Calculations on Sn<sub>3</sub>HfO<sub>8</sub> (P-4m2, #115) with WC yield a cell volume per atom of 11.3 Å³ per atom.
With r²SCAN+rVV10, we obtain for SnTiZr<sub>2</sub>S<sub>8</sub> (C2/m, #12) (C2/m atomic arrangement with 33% mixed pairs) (remark: doubtful: it includes the strain energy of another functional's geometry) a relative energy vs. the C2/m ordering with 67% heteroatomic pairs of -21.16 meV atom⁻¹.
Measurements on TiN (Fm-3m) find a formation enthalpy of -336 kJ/mol, or -1.74 eV/atom (NaCl type, 298 K). With DFT-PBEsol, we obtain for rock-salt TiN (Fm-3m) a ΔE<sub>f</sub> of -1.96 eV atom⁻¹.
Calculations on ordered MgS<sub>0.5</sub>Se<sub>0.5</sub> (P-4m2, #115) ((001) in-plane biaxial strain of +3.6%) with PET-OMat-S (machine-learned potential) yield an E<sub>strained</sub> − E<sub>unstrained</sub> of 8.700 meV atom⁻¹ and a mean in-plane normal stress in the tension-positive convention of 1.513 GPa.